Calculations on gaseous GaClI (name: chloroiodogallium) with ωB97M-V//ωB97X-D3(BJ) (remark: not checked against measurements; probably a little low, as the bonds to iodine come out too short) yield a vertical electron affinity of 2.45 eV and an anion vertical detachment energy of 3.56 eV. With a collision-limit estimate on CCSD(T)//PBE0-D3(BJ) with Lindemann falloff, we obtain for the gas-phase reaction Al(CH3CH(CH2)CH3)2I → Al(CH3CH(CH2)CH3)I + CH3CH(CH2)CH3 (remark: not checked against measurements) a log10 of an upper bound on the rate constant in s⁻¹ (300 °C, in 100 Pa of N2) of -8.9. Calculations on Ga on Si's site at the Frank partial of interstitial type in Si in Fd-3m (Burgers vector 1/3⟨111⟩, line along ⟨110⟩, fault plane (111), core structure: 5/7 ring, with every atom fourfold, one defect per 15.4 Å of line) with HSE06 on r2SCAN geometries (remark: not checked against measurements) yield a most stable charge state (at the core, Fermi level at mid-gap) of -1 e, a most stable charge state (in the bulk, Fermi level at mid-gap) of -1 e, a transition level above the bulk valence band (+1/0, at the core) of 0.43 eV and a transition level above the bulk valence band (0/-1, at the core) of 0.48 eV. Calculations on initially clean Cu(111) after adsorption of 13.7 F atoms per nm² (A = 0.66 nm² per surface cell) with rev-vdW-DF2//r2SCAN+rVV10 (remark: a rebuilt layer, which a real surface needn't reach; r2SCAN+rVV10 missed its lab check on level shifts) yield a work function of 6.50 eV and a change in work function from the unmodified surface of 1.44 eV. With r2SCAN ΔSCF on HSE06 geometries, we obtain for a C atom (bonded to 1 H at 1.08 Å and 3 Si at 1.86 to 1.87 Å; bonded to the added H; 0.8 Å into the 4H-SiC from the interface at the C face (000-1) of 4H-SiC) at interstitial H (charge 0; spin moment 1 μB; 0.3 Å into the amorphous SiO2 from the interface at the C face (000-1) of 4H-SiC) in a stack of 4H-SiC with SiO2 films on its polar faces (remark: atoms' shifts narrowly missed their lab check; one small model of the interface; the mean of any spin-split line) a core-level C 1s binding-energy shift (relative to the mean line inside the 4H-SiC without the defect) of 0.06 eV. With r2SCAN on HSE06 geometries, we obtain for Ge on N's site in wurtzite GaN in P63mc (charge 0, spin 1/2, about C1 symmetry, nucleus: N with 4 Ga at 1.93 to 1.97 Å, 3.27 Å from the atom with the most spin) a quadrupole coupling eQVzz/h of ¹⁴N of 0.38 MHz and a net spin on the atom (in its Voronoi cell) of 0.073 electrons. With r²SCAN, we obtain for the bcc Mo(110) / Lu-terminated CrB-type LuSi(010) junction (listed from the bottom up, matched at 9:4 surface cells, strained by up to 1.5%, each crystal's close-packed rows turned from the last one's by 19°) (remark: an idealized interface) a net Bader charge per area of the lower Mo of -1.1 e/nm² and a net Bader charge per area of the upper LuSi of 1.1 e/nm². Calculations on an O atom (in Br2HHfO; bonded to H and Hf) of the adsorbed product of the step O-HfBr3* + H2O → O-HfBr2(OH)* + HBr (earlier: HfBr4 binds at O-H and loses Br as HBr) on hydroxylated monoclinic HfO2(-111), with 2.3 terminal OH and 2.3 bridging OH per nm² (coverage 0.76 per nm²) with r2SCAN+rVV10 (remark: the product may have lower forms) yield a bond length O-H of 0.95 Å, a bond length O-Hf of 1.91 Å and a height above the adsorbate-free surface's top heavy atom of 2.4 Å. Calculations on cyclo[C(CH2CH3)(SiI3)CHCHCHCH]* → cyclo[C(CH2CH3)(SiI2)CHCHCHCH]* + I* on Ni/Si-terminated NiSi(111) with rev-vdW-DF2 (remark: not checked against measurements) yield a reaction energy (each species adsorbed separately) of -1.84 eV. With G0W0@r2SCAN + r2SCAN relaxation energies, we obtain for the point defect As_i in ordered Hf0.5Zr0.5O2 in P2_1 (chemically ordered alloy) (remark: a lower state may be missing; the host's gap may be too narrow; not converged with the cell's size; not checked against measurements) a transition level above valence band (+3/+1) of 3.06 eV. Calculations on the reaction SiMe3(NMe2) → SiMe3* + NMe2* (dissociative adsorption) on adsorbate-free AlN(10-10) (lateral cell area of 0.93 nm²) with r2SCAN+rVV10 yield a length of the new Si-N bond in the product of 1.77 Å and a length of the new N-Al bond in the product of 1.83 Å. Calculations on an O atom (neighbours Zn at 1.82 Å (which has 4 O), Ga at 1.82 Å (4 O), Zn at 1.94 Å (4 O); 3.88 Å from the defect) at an O vacancy holding one H (charge -1; as H on metal; the missing O was bonded to 1 In, 2 Ga and 1 Zn; nearest metals Ga at 1.7 Å, Ga at 1.7 Å, Zn at 1.9 Å, In at 2.6 Å and Ga at 3.2 Å) in In-Ga-Zn oxide (amorphous, 1:3:6 metal atomic ratio) with LAK on r2SCAN geometries (remark: such values missed their lab check; a learned potential made the glass; metals trap two of the electrons, and in HSE06 such forms are almost never as stable as charge +1) yield a quadrupole coupling C_Q of ¹⁷O of -4.96 MHz and a field-gradient asymmetry η of 0.51. Calculations on the gas-phase reaction ZnMe(OtBu) → ZnMe(OH) + Me2C=CH2 with transition-state theory on PBE0-D3(BJ) (remark: not checked against measurements) yield a log10 of the high-pressure rate constant in s⁻¹ (200 °C) of -13.6, a log10 of the high-pressure rate constant in s⁻¹ (300 °C) of -8.8 and a log10 of the high-pressure rate constant in s⁻¹ (400 °C) of -5.4. Calculations on dissociative electron attachment to gas-phase YCl3 yielding YCl2⁻ + Cl with PBE0-D3(BJ)//ωB97X-D3(BJ) (remark: not checked against measurements) yield a thermochemical threshold energy at 0 K of 3.88 eV. With DD-PBE0, we obtain for hydrogen interstitial (H_i) in a-In-Ga-Zn-O with In:Ga:Zn = 1:2:1 (sample mean, EF at the conduction-band edge, referenced to ½H2) (remark: a learned potential made the glass; not checked against measurements) a formation energy at the most stable site (charge +1) of -0.44 eV and a formation energy at the most stable site (charge -1, counting only the hydride at -1) of -0.03 eV. Calculations on the gas-phase reaction Cu(nacnac)(NMe3) → Cu(nacnac) + NMe3 (nacnac: N,N'-dimethyl-2,4-pentanediiminato) with a collision-limit estimate on ωB97M(2)//PBE0-D3(BJ) (remark: not checked against measurements) yield a log10 of an upper bound on the high-pressure rate constant in s⁻¹ (200 °C) of 8.8, a log10 of an upper bound on the high-pressure rate constant in s⁻¹ (300 °C) of 10.5 and a log10 of an upper bound on the high-pressure rate constant in s⁻¹ (400 °C) of 11.7. Calculations on the point defect O_i in wurtzite InN with DD-RSH-CAM (remark: an unsure finite-size correction; a charge may not be stable; a lower state may be missing; this method missed its lab check on levels) yield a zero phonon line (electron capture at charge +2) of 0.39 eV, a relaxation energy (electron capture at charge +2) of 0.94 eV, a mean phonon energy (electron capture at charge +2) of 111 meV and a classical barrier to nonradiative capture (electron capture at charge +2) of 0.08 eV. With PBEsol ΔSCF on r2SCAN+rVV10 geometries, we obtain for a C atom (in C8H21HfN2O2; bonded to 2 H, O and C; one of 2 alike) of the adsorbed product of the step O-Hf(NEtMe)3* + glycol → O-Hf(NEtMe)2(OCH2CH2OH)* + HNEtMe (earlier: Hf(NEtMe)4 binds at O-H and loses NEtMe as HNEtMe) on (101)-oriented α-cristobalite SiO2 with a single-silanol surface concentration of 4.9 × 10¹⁴ cm⁻² (adsorbed at a surface density of 0.61 × 10¹⁴ per cm²) (remark: not checked against measurements; the product may have lower forms) a core-level C 1s binding-energy shift (relative to C bonded to 2 H, O and C in gaseous glycol) of 0.03 eV. With RPBE//rev-vdW-DF2, we obtain for CH2CH* → CH2C* + H* on the Si-terminated TaSi2(10-12) surface (remark: not checked against measurements) a reaction energy (each species adsorbed separately) of 0.11 eV. With rev-vdW-DF2, we obtain for the HCN(a) → CN(a) + H(a) step on the C49-TiSi2(021) slab terminated by Si (bulk cell with a < c < b) a C-H distance in the transition state (breaking bond) of 1.59 Å, a magnitude of the transition state's imaginary frequency (rigid slab) of 917 cm-1, a net Bader charge on the adsorbate in the transition state of -2.25 e and a zero-point correction to the forward barrier of -0.16 eV. With LC-ωPBE-D3(BJ)/SMD//B3LYP-D4 with no outer waters and a literature proton hydration energy, we obtain for the aqueous equilibrium [B(OH)3] + H2O ⇌ [B(OH)4]⁻ + H⁺ (remark: the same calculation in ωB97M-V/SMD missed its lab check; the method's mean absolute error on like measurements is 4.1 log units) a pKa at 25 °C of 14.9. Calculations on gaseous BH2(NHMe) (name: (methylamino)borane) with binary-encounter-Bethe (BEB) theory on Hartree-Fock orbitals with an ωB97M-V threshold (remark: not checked against measurements) yield a total electron-impact ionization cross section at 100 eV of 7.36 Å², a total electron-impact ionization cross section at 200 eV of 5.84 Å², a total electron-impact ionization cross section at 500 eV of 3.42 Å² and a total electron-impact ionization cross section at 1000 eV of 2.08 Å². With LAK on r2SCAN geometries, we obtain for an O atom (bonded to 1 In, 1 Ga and 2 Zn; 3.23 Å from the defect) at interstitial H (charge -1; as a hydroxyl; nearest metals Zn at 2.3 Å, In at 2.4 Å, Zn at 2.4 Å, Zn at 2.5 Å and Zn at 2.8 Å) in amorphous InGaZnO4 (remark: such values missed their lab check; a learned potential made the glass; it may ionize in a larger cell; metals trap two of the electrons, and in HSE06 such forms are almost never as stable as charge +1; includes a lasting rearrangement of the glass) a quadrupole coupling C_Q of ¹⁷O of 2.57 MHz. With r2SCAN+rVV10, we obtain for an inhibitor layer of pentanenitrile (bound by BuCN → C5H8N* + ½ H2) on bare Ru(0001) (1.57 nm² cell, 0.6 molecules per nm²) a work function of 4.52 eV. With RPBE//rev-vdW-DF2, we obtain for AlH(CH3)I_ads → AlH(CH3)_ads + I_ads on aluminum-terminated theta-phase CuAl2(001) (remark: an earlier saddle may be higher) an activation barrier from the adsorbed reactant of 0.12 eV and an energy of the transition state relative to the gas-phase reactant of -1.13 eV. Calculations on the gas-phase reaction Ru(tmm)(CO)2 + Si(OH)(CH3)(OSiH3)2 → RuH(OSi(CH3)(OSiH3)2)(tmm)(CO)2 (second reactant: a molecular model of a silanol beside a methyl; surface modeled: a low-k organosilicate; tmm: trimethylenemethane) with r2SCAN-D4//ωB97X-D3(BJ) (remark: not checked against measurements; the saddle lies below the product) yield an activation enthalpy at 298 K (from separated reactants, singlet path) of 49.4 kJ/mol. Calculations on an O atom (neighbours Zn at 1.96 Å (which has 4 O), Zn at 2.09 Å (5 O), In at 2.16 Å (6 O), In at 2.18 Å (6 O)) in In-Ga-Zn oxide (amorphous, 5:1:3 metal atomic ratio) (no defects, quench #1) with LAK ΔSCF on r2SCAN geometries (remark: not checked against measurements; a learned potential made the glass) yield a core-level O 1s binding-energy shift (relative to its element's mean in the defect-free film) of 0.13 eV. Calculations on an N atom (bonded to H and 2 C, and to Al of the surface) of intact adsorbed HNEt2 on amorphous Al2O3 with 7.2 OH per nm² (coverage 0.90 per nm²) with PBEsol ΔSCF on r2SCAN+rVV10 geometries (remark: not checked against measurements; one small patch, and a learned potential made the glass; the surface is metastable, as it has a lower form) yield a core-level N 1s binding-energy shift (relative to N bonded to H and 2 C in gaseous HNEt2) of 1.13 eV. Calculations on the gas-phase dissociative electron attachment e⁻ + HfF(NMe2) → Hf(NMe2) + F⁻ with ωB97M-V//ωB97X-D3(BJ) (remark: not checked against measurements) yield a thermochemical threshold energy at 0 K of 3.48 eV. Calculations on a Si atom (bonded to 4 O at 1.62 to 1.64 Å; 5.5 Å into the amorphous SiO2 from the interface) in a stack of SiO2 on Si3N4 (model 2) with HSE06 ΔSCF (remark: atoms' shifts narrowly missed their lab check; one small model of the interface; the frozen core made Si's shifts 12% too large in test molecules; includes this model's interface dipole) yield a core-level Si 2p binding-energy shift (relative to the mean line inside the amorphous Si3N4) of 2.12 eV. Calculations on rhombohedral (R3m) InGaZnO4 in which 6.25% of the Zn is replaced by Ti ([Ti] = 7.7×10²⁰ cm⁻³) (gallium and zinc occupying different crystal layers, neutral dopant superlattice, r2SCAN cell parameters of the undoped host, SOC excluded) with LAK on r2SCAN geometries (remark: the same calculation in HSE06 missed its lab check) yield a calculated change in the band gap (undoped host with as many electrons in jellium) of 0.020 eV, a rise of the absorption edge (undoped host with as many electrons in jellium) of 1.433 eV, an optical effective mass (undoped host with as many electrons in jellium) of 0.496 m_e and a unscreened plasma energy (undoped host with as many electrons in jellium) of 2.06 eV. With r2SCAN-D4/SMD//B3LYP-D4, we obtain for the aqueous cleavage of the Si-Si bond of SiH(OH)-SiH2 in the ring SiH(OH)(SiH2)4 (a cluster model of amorphous silicon) by HF (associative attack at 1 molar etchant, with 3 more water molecules included explicitly) (remark: this method missed its lab check) a Gibbs energy barrier at 25 °C (largest rise from the reactants or any minimum reached first) of 69.9 kJ/mol and a log10 of the Eyring rate per bond in s⁻¹ (25 °C, 1 mol/L of etchant) of 0.6.